Computed values

compound	case	functional	remark	result
near-interface V_O–F complex for SiO2 on strain-relaxed Si0.5Ge0.5(001)	z = 0.0 Å into amorphous SiO2, with z = 0 at interface 1	HISS	one site in one model; not checked against measurements	fluorine binding energy referenced to the free atom (Fermi energy at the Si0.5Ge0.5 valence-band maximum, positive if favourable) 4.47 eV; E_b vs. free F atom (E_F = E_v + E_g/2 in Si0.5Ge0.5, > 0 if bound) 3.88 eV
Ge-Ge + H complex at a regular bond near the nitrided GeO2/Ge(001) interface	z = 1.1 Å into Ge, with z = 0 at interface 2	HSE06	one site in one model; the passivant doesn't stay bonded at the defect; the defect moves or rebonds away from this site; this method missed its lab check	isotropic hyperfine coupling constant A_iso of the 73Ge nucleus with the most spin density, charge state 0 -223.7 MHz
rhombohedral BTO	Mg-on-Ti substitution	r2SCAN with HSE06 band edges + a polaron self-interaction correction	a charge may not be stable; the host's gap is unsure; the carriers probably lie mostly on the host's atoms	transition level ε(0/-) measured from the VBM 0.60 eV; transition level ε(0/-) measured down from the CBM 3.36 eV; transition level ε(-/2-) measured from the VBM 0.65 eV; transition level ε(-/2-) measured down from the CBM 3.31 eV
clean TiC(100) surface	ordered monolayer of the phosphonic acid C12H27O3P (R-PO(OH)2 → RPO3H* + ½ H2, R = dodecyl), molecules packed at 3.06 per nm², 2 to a cell	BEEF-vdW on rev-vdW-DF2 geometries	not checked against measurements	ΔE_rxn per molecule (vs uncoated surface + gas, negative if favourable) -2.08 eV; work function Φ of the uncoated substrate 4.65 eV
indium zinc oxide (amorphous, 1 In per 3 Zn)	O atom (bonded to 2 In and 2 Zn; 2.62 Å from the defect) at an O vacancy with one H 3.0 Å away (charge -1; as H on metal; the missing O was bonded to 1 In and 3 Zn; the metals nearest to the vacant site are Zn at 1.4 Å, Zn at 1.5 Å, In at 2.1 Å, Zn at 2.5 Å and Zn at 3.2 Å)	r2SCAN	not checked against measurements; a learned potential made the glass; it may ionize in a larger cell; metals trap two of the electrons, and in HSE06 such forms are almost never as stable as charge +1; without the cell's charged background, about 0.2 eV higher per unit of positive charge; with the core hole its sign may differ	initial-state O 1s binding energy relative to the average for oxygen in the defect-free film -0.12 eV; initial-state O 1s core-level binding energy shift relative to the same atom in the defect-free structure 0.04 eV
decomposition of Si2H6* to SiH3SiH2* + H* over silicon-terminated tetragonal MoSi2(112) with preadsorbed chlorine (4.8 atoms/nm²)	slab cell with a surface area of 1.24 nm²	optB88-vdW//rev-vdW-DF2	the same calculation in rev-vdW-DF2 missed its lab check on clean surfaces' barriers; the surface itself rearranges; the layer rearranges into a higher form than its reference, and a lower one may exist; any barrier to entering the layer is left out; only an estimate, as no saddle converged	apparent activation energy relative to the gas-phase reactant 0.02 eV
amorphous In-Ga-Zn-O (In:Ga:Zn = 1:3:2)	O atom (bonded to 2 Ga and 1 Zn at 1.83 to 2.01 Å), quenched structure 6, no defects	LAK on r2SCAN geometries	such values missed their lab check; a learned potential made the glass	NQCC C_Q for ¹⁷O -3.57 MHz
LiF (100)	ligand transfer F* + PCl3 → Cl* + PFCl2, which hands Cl to a top Li atom (originally bonded to 5 F), 1.18 nm² slab cell	r2SCAN+rVV10	not checked against measurements; the product has a lower form	energy of the separated products relative to the separated reactants 1.68 eV
transition state for diffusion of O into the Si/Ti-terminated C54-TiSi2(131) surface	axes a < b < c, 1.4 O atoms/nm², between its most stable site up to 2.15 Å deep and that 2.15 to 4.3 Å deep	rev-vdW-DF2	-	height h of O above the top atoms of the bare surface -1.95 Å; O–Si NN distance 1.78 Å; O–Ti NN distance 1.98 Å; Bader charge on O -1.54 e
amorphous In-Ga-Zn-O (In:Ga:Zn = 2:1:2)	Zn atom (neighbours O at 1.91, 1.97, 2.00 and 2.07 Å; nearest metal Zn at 2.92 Å; 2.37 Å from the defect) at interstitial H (charge +1; as a hydroxyl; nearest metals Zn at 2.4 Å, Zn at 2.4 Å, In at 2.5 Å, In at 2.6 Å and Ga at 2.7 Å)	r2SCAN	not checked against measurements; a learned potential made the glass; without the cell's charged background, about 0.2 eV higher per unit of positive charge; with the core hole its sign may differ	initial-state Zn 1s binding energy relative to the average for zinc in the defect-free film 0.36 eV; initial-state Zn 1s core-level binding energy shift relative to the same atom in the defect-free structure 0.53 eV
one H atom on free-standing graphene with a 21.8° tilt boundary of pentagons and heptagons	-	transition-state theory on rev-vdW-DF2 on r2SCAN+rVV10 geometries	not checked against measurements; bonds of the sheet break open; the atom probably desorbs more easily than it passes; rough, by a factor of ten or more; no tunnelling	decadic logarithm of the rate coefficient in s⁻¹ for surmounting the through-sheet barrier from the landing site at 25 °C -37.1; decadic logarithm of the rate coefficient in s⁻¹ for surmounting the through-sheet barrier from the landing site at 400 °C -9.0
indium gallium oxide (amorphous, 1 In per 2 Ga)	In atom (neighbours O at 2.02, 2.06, 2.10, 2.16 and 2.28 Å; nearest metal Ga at 3.11 Å; 2.38 Å from the defect) at an O vacancy (charge +2; the missing O was bonded to 1 In and 2 Ga; nearest metals In at 2.4 Å, Ga at 2.5 Å, Ga at 2.6 Å, Ga at 2.8 Å and Ga at 3.2 Å)	HSE06 on r2SCAN geometries	such values missed their lab check, which had only other elements; a learned potential made the glass; includes a lasting rearrangement of the glass	¹¹⁵In NQCC (C_Q) -312 MHz; electric-field-gradient (EFG) asymmetry η 0.53
atomic Al adsorbed on Al-terminated γ-TiAl(110) precovered with 15.3 Al per nm²	slab cell with a surface area of 1.37 nm²	r2SCAN+rVV10//rev-vdW-DF2	the same calculation in rev-vdW-DF2 missed its lab check on clean surfaces; the slab's lower magnetic state isn't used	ΔE_f (reference: Al(s)) -0.05 eV; adsorption energy relative to that on the clean surface (positive = destabilized) -0.35 eV
freestanding 1L h-BN	one impact of a neutral 35 eV Ar atom, incident along the normal, aimed at a point 0.1 Å from the middle of the widest gap between the top atoms, on a line that passes 1.35 Å from N at the top and 1.38 Å from B at the top, slab at 0 K, depths below the host's highest atom, negative above it	r2SCAN molecular dynamics	one trajectory, not a mean	projectile–nearest-atom separation at 66.9 fs 2.81 Å; projectile–nearest-atom separation at 92.5 fs 2.83 Å; projectile–nearest-atom separation at 114.2 fs 3.33 Å
amorphous In-Ga-Zn-O (In:Ga:Zn = 1:1:2)	O atom (bonded to 1 Ga and 2 Zn; 2.90 Å from the defect) at an O vacancy holding two H (charge 0; as two H on metals; the missing O was bonded to 1 Ga and 2 Zn; nearest metals Ga at 1.9 Å, Zn at 1.9 Å, Zn at 2.1 Å, Zn at 3.1 Å and Ga at 3.3 Å)	HSE06 on r2SCAN geometries	such values missed their lab check; a learned potential made the glass	NQCC C_Q for ¹⁷O 4.42 MHz
additional tin atom in the amorphous Ta3N5 matrix	+3 charge state, Fermi level at the middle of the gap, averaged over supercells using the most stable site in each	r2SCAN+rVV10 on r2SCAN geometries	not checked against measurements; a learned potential made the glass; charge or spin leaves the guest in some cells	heat of solution relative to bulk Sn -1.08 eV; solution energy with a gas-phase Sn atom as reference -4.47 eV
GeO2 in the amorphous state	reaction Ge-O + HBr → Ge-Br + H-O of one molecule with one Ge-O bond, for one representative 1.76 Å Ge–O bond, attacked Ge coordinated by 4 O, leaving O by 2 Ge, Ge–O–Ge angle 116°	r2SCAN+rVV10	a learned potential made the glass	zero-point correction ΔE_ZPE for the intact molecule adjacent to the bond before reaction (vs. isolated molecule and pristine glass) 0.05 eV
amorphous Nb2O5	reaction Nb-O + CH3OH → Nb-OCH3 + H-O of one molecule with one Nb-O bond, at one 2.05 Å bond picked for a low transition state, with the attacked Nb bonded to 6 O, and the leaving O to 2 Nb at an angle of 135° to the bond	PBE0-D3(BJ) on r2SCAN+rVV10 geometries	barely checked against measurements; a learned potential made the glass; probably about 0.2 eV too low, to judge by coupled cluster on molecules; the search is unsure in glasses with a metal; the attacked bond doesn't fully break	ΔE‡ (relative to the separated gas molecule and glass) 0.22 eV; E_TS − E(lowest state of the molecule beside the bond) 1.03 eV
Ir(100) surface carrying 3.4 adsorbed nitrogen atoms per nm², with no termination before adsorption	1.18 nm² slab cell	rev-vdW-DF2//r2SCAN+rVV10	a rebuilt layer, which a real surface needn't reach; r2SCAN+rVV10 missed its lab check on level shifts	Φ 5.70 eV; work function shift with respect to the unmodified surface -0.11 eV
SiH3Cl(ads) → SiH3(ads) + Cl(ads) on TaSi2(10-12) (Si termination, I precoverage 6.5 nm⁻²)	slab cell with a surface area of 1.53 nm²	r2SCAN+rVV10//rev-vdW-DF2	the same calculation in rev-vdW-DF2 missed its lab check on clean surfaces' barriers; the barrier may be far too high, as the path may not begin at the reactant's lowest pose; the surface itself rearranges; the search may have missed a lower arrangement of the layer; it binds differently on the clean surface	transition-state energy relative to that on the clean surface, both referenced to the gas phase 2.33 eV
H interstitial at Si3N4/polar Al0.25Ga0.75N interfaces	0.1 Å deep in a-Si3N4 from interface 2 with the (000-1) N face of Al0.25Ga0.75N, coordination 1 N (q = +1), 1 Si (q = -1)	HSE06	one site in one model; a metastable level; includes a wider rearrangement of the stack; the H stays a proton, with its electrons on the stack's own atoms; its depth differs with its charge; this method missed its lab check	0/-1 CTL relative to the Al0.25Ga0.75N VBM 1.86 eV; trap depth below the Al0.25Ga0.75N conduction band edge, 0/-1 transition 1.86 eV; thermodynamic charge-state transition energy (0/-1) measured from the valence band top of amorphous Si3N4 1.36 eV; energy from the 0/-1 transition level up to the amorphous Si3N4 CBM 3.08 eV
bilayer of GaSe-type In2SSe (Se-In-In-S from the bottom) on GaSe-type In2SSe (S-In-In-Se from the bottom) sliding from AbbA BaaB to AbbA CbbC stacking	stacking sequence read from the bottom up, capital letters denote anions	rev-vdW-DF2	not checked against measurements	fixed lattice constant (a = a_monolayer) 3.957 Å
adsorbate-free Co(0001)	S atom (bonded to 3 Co of the surface) of reacted COS (split into CO (on Co) and S (on Co)), θ = 1.19 nm⁻²	r2SCAN+rVV10	other products may be lower	length of the shortest bond from sulfur to surface cobalt 2.18 Å; S-Co bond length to surface (max) 2.22 Å; height relative to the topmost heavy atom of the surface before adsorption 1.7 Å
surface reaction MoO2Br2_ads → MoO2Br_ads + Br_ads on Mo(321) with 5.4 × 10¹⁴ cm⁻² of preadsorbed Al	slab cell with a surface area of 1.11 nm²	RPBE//rev-vdW-DF2	it may split as it lands	forward barrier E_a,fwd, referenced to the adsorbed reactant 0.45 eV
Si(111) surface with each topmost Si atom capped by a single OH	etch step (*Si)3Si(OH) + HF(g) + H2O(g) → (*Si)3SiF + H2O(g) + H2O(g) (HF replacing OH, with H2O as the proton's relay), A_cell = 1.15 nm²	transition-state theory on HSE06-D3(BJ)//r2SCAN+rVV10 with a ωB97M-V cluster correction	r2SCAN+rVV10 missed its lab check on barriers; a higher saddle may lie on the way; the products lie above the transition state	log base 10 of the per-second reaction rate constant of the adsorbed species at 25 °C -3.2; log base 10 of the per-second reaction rate constant of the adsorbed species at 250 °C 3.6; log base 10 of the per-second reaction rate constant of the adsorbed species at 600 °C 7.3
fluorinated bixbyite Y2O3(111), with 3.1 bridging F per nm², after adsorbing 2.1 HF per nm²	removal of one surface atom as YF3(g), 1.94 nm² cell	RPBE//r2SCAN+rVV10	not checked against measurements; an upper bound	E_removal (easiest site found, any ligands from the surface) 5.46 eV
gallium zinc oxide (amorphous, 1 Ga per 5 Zn)	Zn atom (bonded to 4 O at 1.94 to 2.06 Å) (the higher in coupling of 2 such), quenched structure 3, no defects	LAK on r2SCAN geometries	such values missed their lab check; a learned potential made the glass	⁶⁷Zn quadrupole coupling C_Q (eQV_zz/h) 20.4 MHz
non-polar orthorhombic (Pbcn) HfO2 with Ca on 6.25% of the cation sites and Nb on 12.5% of the cation sites	stress-free, one quasi-random Hf26Nb4Ca2O64 cell	r2SCAN+rVV10	-	volume per cation site 35.93 Å^3
clean TiN(100)	N atom (in C4H13N2Si; bonded to 2 C and Si, and to Ti of the surface) of the adsorbed product of the step SiH(NMe2)3 → SiH(NMe2)2* + NMe2*, θ = 0.86 nm⁻²	PBEsol ΔSCF on r2SCAN+rVV10 geometries	its lab check passed, but had no case like this; the program warned about the relaxation's electronic state; the product may have lower forms; the hole is probably overscreened in this small cell	N 1s core-level binding energy relative to E_F (calibrated against one experimental peak) 399.34 eV; N 1s chemical shift referenced to the substrate's own N 1s line 1.90 eV
otherwise clean silicon(001)-2×1 with one carbon atom in the nearest like top site not bonded to the site	reaction PH2* → PH* + H* (decomposition of an adsorbed fragment; the group's H moves to a surface Si atom that is two bonds from its site) at the two atoms of one dimer (Si-PH2 and Si-H), in-plane supercell area 2.36 nm²	r2SCAN+rVV10	a bare dimer is flat rather than buckled in some state	product-state bond length of the newly formed H–Si bond 1.49 Å
amorphous In-Ga-Zn-O (In:Ga:Zn = 3:2:1)	In atom (neighbours O at 2.05, 2.16, 2.19, 2.21, 2.36 and 2.60 Å; nearest metal Zn at 3.18 Å; 4.51 Å from the defect) at an O vacancy with one H 3.1 Å away (charge 0; as H on metal; the missing O was bonded to 2 In and 2 Ga; the metals nearest to the vacant site are Zn at 2.2 Å, In at 2.2 Å, In at 2.3 Å, In at 2.5 Å and Ga at 3.6 Å)	HSE06 on r2SCAN geometries	a learned potential made the glass; it may ionize in a larger cell; this form is never the stable one in HSE06	s-projected atomic spin population (PAW sphere) 0.011 electrons; atomic p spin population (PAW sphere) 0.002 electrons; n_d↑ − n_d↓ in the atom's PAW sphere 0.000 electrons
amorphous In-Ga-Zn-O (In:Ga:Zn = 1:2:1)	O atom (bonded to 1 In, 1 Ga and 1 Zn; 3.74 Å from the defect) at interstitial H (charge +1; as a hydroxyl; nearest metals Ga at 2.4 Å, Zn at 2.6 Å, Ga at 2.7 Å, Ga at 3.3 Å and In at 3.4 Å)	r2SCAN	such values missed their lab check; a learned potential made the glass	NQCC C_Q for ¹⁷O 4.74 MHz; electric-field-gradient (EFG) asymmetry η 0.17